Simulation summary

r2SCAN run on heavily selenium-doped 4H-SiC (P6_3mc) with 1.56% silicon-site substitution (7.6×10²⁰ cm⁻³), periodic array of neutral dopants, site beside 4 C (quasi-cubic), at the undoped r2SCAN lattice, site symmetry 3m, no spin-orbit coupling (remark: not checked against measurements; another form is close in energy, and other methods may prefer it) finished: calculated mean height above the valence band edge of the impurity band in the forbidden gap = 1.86 eV, calculated E_bottom(in-gap impurity band) − EV = 1.52 eV, calculated high-energy edge of the impurity band in the forbidden gap, measured from the top of the valence band = 2.01 eV, filling factor of the impurity band within the energy gap = 100 %, Se-projected weight of the in-gap impurity band = 21 %, contribution of the atoms neighboring Se to the in-gap impurity band = 45 %
r2SCAN run on sulfur-doped SiGe (F-43m) with a dopant concentration of 3.7×10²⁰ atoms/cm³ (1.56% of the germanium replaced), ordered alloy, periodic array of neutral dopants, at the undoped r2SCAN lattice, site symmetry -43m, no spin-orbit coupling (remark: not checked against measurements; another form is close in energy, and other methods may prefer it; its carriers are neither clearly free nor bound) finished: calculated mean height above the valence band edge of the impurity band in the forbidden gap = 0.66 eV, calculated E_bottom(in-gap impurity band) − EV = 0.29 eV, calculated high-energy edge of the impurity band in the forbidden gap, measured from the top of the valence band = 0.78 eV, filling factor of the impurity band within the energy gap = 95 %, S-projected weight of the in-gap impurity band = 14 %, contribution of the atoms neighboring S to the in-gap impurity band = 33 %